Compound; Space group; System; Method; Effective mass of electrons [mₑ]
caesium hexafluoroplatinate(IV); #225; lattice fixed to that of Cs2NiF6; vdW-DF; 3.84
magnesium mercury zinc telluride (MgHg2Zn3Te6); #156; -1.2% equibiaxial strain in (10-10); DFT-PBEsol; 0.04